Task: estimate the harmonic transition-state theory on rev-vdW-DF2 result for the reaction Ni(tmeda)Cl2* → NiCl2* + tmeda* on Al/Ni-terminated NiAl(110) precovered with 3.0 CH3CH(CH2)CH3 per nm² (1.64 nm² cell, tmeda: tetramethylethylenediamine) (remark: this method missed its lab check on clean surfaces' barriers; the path may rise further; only an estimate, as no saddle converged; may be too fast, as any rise to the separated fragments isn't counted).
Answer: lg(k_fwd/s⁻¹) at 200 °C 5.5, lg(k_fwd/s⁻¹) at 300 °C 6.7 and lg(k_fwd/s⁻¹) at 400 °C 7.5